Calculated properties

[r2SCAN meta-GGA] K2Li2NpS4 (No. 12): site moments (Np) = 2.95 μB
[r2SCAN meta-GGA] Ni3Cu (No. 221): site moments (Ni) = 0.62 μB
[r2SCAN meta-GGA] ScCoBN (P4/nmm): site moments (Co) = 0.12 μB
[r2SCAN+rVV10] K2CrSb2S6 (C2/m): site moments (Cr) = 2.64 μB, site moments (Sb) = -0.03 μB
[r2SCAN+U] Y3Fe4CmO12 (No. 6): site moments (Cm) = 6.35 μB
[r2SCAN meta-GGA] Sr3U2PuN6 (No. 12): site moments (U) = 1.12 μB, site moments (Pu) = 4.33 μB
[r2SCAN meta-GGA] V2MoSn (No. 123): site moments (V) = 0.40 μB, site moments (Mo) = -0.19 μB
[r2SCAN+U] K2ScV3F12 (No. 166): site moments (V) = 2.02 μB
[r2SCAN meta-GGA] BaMgIn (No. 44): site moments (Mg) = 0.05 μB
[r2SCAN meta-GGA] K4AtO6 (No. 167): site moments (O) = 0.16 μB
[r2SCAN meta-GGA] MnRuZn2 (No. 123): site moments (Mn) = 3.83 μB, site moments (Ru) = 0.66 μB
[r2SCAN+U] CuAu2F12 (C2/c): site moments (Cu) = 0.82 μB
[r2SCAN meta-GGA] ZrNi5 (No. 191): site moments (Zr) = -0.08 μB
[r2SCAN+rVV10] Rb2IrBrCl5 (No. 107): site moments (Ir) = 0.51 μB, site moments (Br) = 0.06 μB
[r2SCAN+rVV10] CaAgPuCl6 (No. 163): site moments (Pu) = 4.71 μB
[r2SCAN+U] NaBa2CeF8 (I-4m2): site moments (Ce) = 0.95 μB